- GaAl3P2Sb2 (R3m), Te_{P} (next to 1 Al and 3 Ga), 12.5% Te-doped: GGA-PBE calculated HOMO-LUMO energy gap ΔE_HL 0.000 eV
- Ga2NAs (P-4m2): PBE+D3 calculated HOMO-LUMO energy gap ΔE_HL 0.000 eV
- Sn2Si3Ge5 (Cm), P_{Ge} (site 2 of 5), 1/15 substitution: BLYP calculated HOMO-LUMO energy gap ΔE_HL 0.000 eV
- In2AlNP2 (P3m1), neutral N_{P} (next to 1 Al and 3 In), 24 atoms per supercell: HSE calculated HOMO-LUMO energy gap ΔE_HL 0.144 eV
- SnGeO2 (P4/nmm), neutral V_{O} (next to 4 Ge), 32 atoms per supercell: HSE06@PBE calculated HOMO-LUMO energy gap ΔE_HL 0.716 eV
- MgSnO2 (Pm), Al substituting for Mg (site 2 of 3), 1 in 6: PBEsol+D3(BJ) calculated HOMO-LUMO energy gap ΔE_HL 0.000 eV
- InGaN2 (I-42d), neutral Ga vacancy, 32-atom cell: r²SCAN calculated HOMO-LUMO energy gap ΔE_HL 0.000 eV
- CaCl2-type TiO2 (Pnnm), N_{O}, -1.5% (100) epitaxial strain, dopant fraction 1/32: HSEsol calculated HOMO-LUMO energy gap ΔE_HL 2.316 eV, net μ_spin per cell 1 μB, largest atomic spin magnetic moment 0.634 μB